- the gas-phase dissociative ionization e⁻ + SiHClBrI → SiHClBr⁺ + I + 2 e⁻: r²SCAN-D4//ωB97X-D3(BJ) (remark: not checked against measurements) reaction threshold energy from thermochemistry at 0 K 10.83 eV
- I-atom loss on electron ionization of gaseous IrI(CO)2 (products: Ir(CO)2⁺ + I + 2 e⁻): r²SCAN-D4//ωB97X-D3(BJ) (remark: not checked against measurements; a ground state's spin is unsure) reaction threshold energy from thermochemistry at 0 K 11.54 eV
- gas-phase ion-pair formation e⁻ + Mn(EtCp) → Mn⁺ + EtCp⁻ + e⁻: CCSD(T)//ωB97X-D3(BJ) (remark: not checked against measurements) reaction threshold energy from thermochemistry at 0 K 8.17 eV
- polar dissociation of an isolated Pt(CO)2(PH3) molecule to Pt(CO)2⁻ and PH3⁺ by electron impact: r²SCAN-D4//ωB97X-D3(BJ) (remark: not checked against measurements) reaction threshold energy from thermochemistry at 0 K 9.52 eV